Simulation summary

| Compound | Symmetry | Method | Result |
|---|---|---|---|
| SrZn2Cl6 | C2/c | r2SCAN+rVV10 shifted to the HSE06 gap | principal refractive index at 589 nm (4° from a) 1.75; refractive index at 589 nm for light polarized along b 1.75; refractive index approximately perpendicular to (001) at a wavelength of 589 nm 1.77 |
| SnAg2RaSe4 | No. 23 | r2SCAN+rVV10 shifted to the HSE06 gap | n_a(589 nm) 2.99; refractive index at 589 nm for light polarized along b 2.97; refractive index n_c at 589 nm 2.72 |
| VScNaF6 | No. 102 | r2SCAN+U shifted to the HSE06 gap | refractive index at 589 nm (E ⊥ c) 1.50; refractive index n_c at 589 nm 1.51 |
| FeIn2Se4 | I-42m | r2SCAN+rVV10 shifted to the HSE06 gap | refractive index at 589 nm (E ⊥ c) 2.72; refractive index n_c at 589 nm 2.79 |
| Mg2Fr3H7 | No. 139 | r2SCAN shifted to the HSE06 gap | refractive index at 589 nm (E ⊥ c) 2.00; refractive index n_c at 589 nm 1.98 |
| NbSe2Br2 | C2/m | r2SCAN+rVV10 shifted to the HSE06 gap | refractive index (589 nm, 41° from c) 2.62; refractive index at 589 nm for light polarized along b 2.96; principal refractive index at 589 nm (19° from a) 2.98 |
| Mn2MgPbF8 | No. 65 | r2SCAN+U shifted to the HSE06 gap | n_a(589 nm) 1.57; refractive index at 589 nm for light polarized along b 1.58; refractive index n_c at 589 nm 1.60 |
| URbH2Br8 | No. 2 | r2SCAN+rVV10 shifted to the HSE06 gap | principal refractive index at 589 nm (31° from a) 1.86; index of refraction at 36° to the b-axis for a wavelength of 589 nm 1.88; refractive index (589 nm, 35° from c) 1.92 |
| SnPb2Cl8 | No. 12 | r2SCAN+rVV10 shifted to the HSE06 gap | refractive index (589 nm, 33° from c) 2.08; refractive index at 589 nm for light polarized along b 2.09; principal refractive index at 589 nm (14° from a) 2.14 |
| VPO4 | No. 62 | r2SCAN+U shifted to the HSE06 gap | n_a(589 nm) 1.85; refractive index at 589 nm for light polarized along b 1.78; refractive index n_c at 589 nm 1.86 |
| USrTlCl6 | No. 163 | r2SCAN+U shifted to the HSE06 gap | refractive index at 589 nm (E ⊥ c) 1.79; refractive index n_c at 589 nm 1.75 |
| CrAlO3 | No. 148 | r2SCAN+U shifted to the HSE06 gap | refractive index at 589 nm (E ⊥ c) 2.01; refractive index n_c at 589 nm 2.02 |
| C14H16CoO9 | No. 2 | r2SCAN+rVV10 shifted to the HSE06 gap | principal refractive index at 589 nm (50° from a) 1.51; index of refraction at 43° to the b-axis for a wavelength of 589 nm 1.80; refractive index (589 nm, 32° from c) 1.92 |
| C2H7N4NaO2 | Pnma | r2SCAN+rVV10 shifted to the HSE06 gap | n_a(589 nm) 1.69; refractive index at 589 nm for light polarized along b 1.50; refractive index n_c at 589 nm 1.71 |
| UThNa2N4 | No. 10 | r2SCAN shifted to the HSE06 gap | index of refraction at 589 nm approximately perpendicular to the bc-plane 2.30; refractive index at 589 nm for light polarized along b 2.84; refractive index (589 nm, 5° from c) 2.89 |
| FrAtBr2 | No. 166 | r2SCAN+rVV10 shifted to the HSE06 gap | refractive index at 589 nm (E ⊥ c) 1.83; refractive index n_c at 589 nm 2.69 |
| Cd3GeCl8 | R-3m | r2SCAN+rVV10 shifted to the HSE06 gap | refractive index at 589 nm (E ⊥ c) 2.01; refractive index n_c at 589 nm 1.95 |
| GdKTe2 | No. 166 | r2SCAN+rVV10 shifted to the HSE06 gap | refractive index at 589 nm (E ⊥ c) 2.99; refractive index n_c at 589 nm 2.62 |
| Ac2LaCs3Te6 | No. 12 | r2SCAN+rVV10 shifted to the HSE06 gap | index of refraction at 589 nm for light polarized perpendicular to the ab-plane 2.45; refractive index at 589 nm for light polarized along b 2.61; n_a(589 nm) 2.61 |
| In2Rb2As2O | No. 12 | r2SCAN+rVV10 shifted to the HSE06 gap | principal refractive index at 589 nm (10° from a) 2.66; refractive index approximately perpendicular to (001) at a wavelength of 589 nm 3.01; refractive index at 589 nm for light polarized along b 3.39 |
| RbHS2O7 | P21/c | r2SCAN shifted to the HSE06 gap | refractive index at 589 nm for light polarized along b 1.52; refractive index (589 nm, 34° from c) 1.53; principal refractive index at 589 nm (50° from a) 1.56 |
| Tm2Na3SbTe6 | No. 12 | r2SCAN+rVV10 shifted to the HSE06 gap | index of refraction at 589 nm for light polarized perpendicular to the ab-plane 3.16; refractive index at 589 nm for light polarized along b 3.70; n_a(589 nm) 3.72 |
| TeSe2 | No. 1 | r2SCAN+rVV10 shifted to the HSE06 gap | refractive index approximately perpendicular to (001) at a wavelength of 589 nm 3.95; principal refractive index at 589 nm (17° from a) 4.31; index of refraction at 16° to the b-axis for a wavelength of 589 nm 5.37 |
| GaAuI3Br | No. 1 | r2SCAN+rVV10 shifted to the HSE06 gap | principal refractive index at 589 nm (42° from a) 2.10; refractive index (589 nm, 15° from c) 2.19; index of refraction at 42° to the b-axis for a wavelength of 589 nm 2.33 |